First-principles data

Calculations on a single W adatom on Ru(0001) with Co in a quarter of its top layer with transition-state theory on PBEsol (remark: not checked against measurements; the added element's arrangement is assumed) yield a jump rate per path along the easiest diffusion direction at 25 °C of 1.6 s⁻¹, a jump rate per path along the easiest diffusion direction at 100 °C of 450 s⁻¹, a jump rate per path along the easiest diffusion direction at 250 °C of 280000 s⁻¹ and a jump rate per path along the easiest diffusion direction at 400 °C of 9.7e+06 s⁻¹.